DFT results

[rev-vdW-DF2//r2SCAN+rVV10] HfF4(-111), reaction Hf* + 4 F* → Hf vacancy + HfF4(g) at a top Hf atom (originally bonded to 6 F), 1.78 nm² cell (remark: not checked against measurements): desorption energy of the etching product = 2.35 eV
[rev-vdW-DF2//r2SCAN+rVV10] bare CaO(100) surface, reaction Ca(tfac)2* + 2 H* (on O) → Ca vacancy holding 2 H + Ca(tfac)2(g) (tfac = trifluoroacetylacetonate) at a top Ca atom (originally bonded to 5 O), lateral cell area of 1.37 nm² (remark: not checked against measurements): desorption energy of the etching product = 3.82 eV
[HSE06-D3(BJ)//r2SCAN+rVV10] FeCl2(10-14) facet, reaction Fe(TMEDA)* + 2 Cl* → Fe vacancy + FeCl2(TMEDA)(g) (TMEDA = tetramethylethylenediamine) at a top Fe atom (originally bonded to 5 Cl), lateral cell area of 1.50 nm² (remark: not checked against measurements; includes a rearrangement of the surface; the vacancy's form may be peculiar to r2SCAN+rVV10): desorption energy of the etching product = 2.96 eV
[RPBE//r2SCAN+rVV10] ZnF2(110) facet, reaction Zn(NMe3)* + 2 F* → Zn vacancy + ZnF2(NMe3)(g) at a top Zn atom (originally bonded to 5 F), lateral cell area of 1.65 nm² (remark: not checked against measurements): desorption energy of the etching product = 1.60 eV
[HSE06-D3(BJ)//r2SCAN+rVV10] SnF4(001) facet, reaction Sn(acnac)* + 3 F* → Sn vacancy + SnF3(acnac)(g) (acnac = 4-iminopent-2-en-2-olate) at a top Sn atom (originally bonded to 6 F), lateral cell area of 1.65 nm² (remark: not checked against measurements): desorption energy of the etching product = 4.11 eV
[ωB97M-V//r2SCAN+rVV10] fluorinated m-ZrO2(-111) with 18.0 F/nm², reaction Zr(HCOO)4* → Zr vacancy + Zr(HCOO)4(g) at a top Zr atom (originally bonded to 6 F; already out on the surface, 6.4 Å from its lattice site), reconstructed surface, 1.33 nm² cell (remark: not checked against measurements; the last uptake includes an O atom's return to its site; the surface has many rebuilt forms, and lower ones may exist; the surface is metastable, as it has a lower form): desorption energy of the etching product = 4.40 eV
[ωB97M-V//r2SCAN+rVV10] adsorbate-free rutile-type SnO2(110), reaction Sn(OiPr)4* + 4 H* (on O) → Sn vacancy holding 4 H + Sn(OiPr)4(g) at a top Sn atom (originally bonded to 5 O), lateral cell area of 1.29 nm² (remark: not checked against measurements; a state may be metastable; sensitive to the slab's thickness): desorption energy of the etching product = 3.86 eV
[rev-vdW-DF2//r2SCAN+rVV10] α-phase PdCl2(110), reaction Pd(C2H5)* + Cl* → Pd vacancy + PdCl(C2H5)(g) at a top Pd atom (originally bonded to 4 Cl), lateral cell area of 1.55 nm² (remark: not checked against measurements): desorption energy of the etching product = 2.91 eV